Within r2SCAN+rVV10 with HSE06 band edges, osmium(10-11) (P63/mmc) deposited on zirconia(001) (P42/nmc), coincidence cell 2 (remark: this method failed a lab check: a barrier's change between two metals on one substrate) is found to have an electron Schottky barrier of 1.72 eV and a hole Schottky barrier of 3.97 eV.